Computed values

With HSE06, we obtain for HgZr(AsO4)2 (C2/m) a computed VBM–CBM gap of 4.63 eV. With r2SCAN+rVV10, we obtain for NaTbCdTe3 (Cmcm) a formation enthalpy of -1.15 eV/atom. Calculations on TaV2C2 (R-3m) with PBEsol yield a modulus of rigidity (G) of 137 GPa and a Young's modulus of 348 GPa. Calculations on a neutral missing O atom (VO) in palladium metaarsenate (PdAs2O6) (P-31m) with r2SCAN yield a M_tot(with vacancy) − M_tot(pristine) of 0.00 μB. With HSE06, we obtain for ordered CdSiSb0.5P1.5 (C2) a computed minimum direct band gap of 1.46 eV. Calculations on AgPbBiTe3 (Imm2) with r2SCAN+rVV10 yield a mean atomic volume of 30.7 Å³/atom. With r2SCAN+rVV10, we obtain for KCuZrTe3 (Cmcm) a ρ of 5.51 g/cc, a decomposition energy ΔE_d (compound minus competing phases) of -31 meV atom⁻¹ and an E_coh per atom of 4.02 eV/atom. Calculations on Ca3InO (Pm-3m) with r2SCAN yield a ρ of 3.63 g/cc, a decomposition energy ΔE_d (compound minus competing phases) of -2 meV atom⁻¹, an E_coh per atom of 3.88 eV/atom and an electronic DOS g(E_F) of 0.62 per eV per atom.